Calculated properties

RbLaPt₄ (001) in Pmma, No. 51 / r²SCAN+rVV10 / workfunction: 2.69 eV
Mg3BeAl8O16 in P63mc / r2SCAN meta-GGA / E_f: -3.25 eV/atom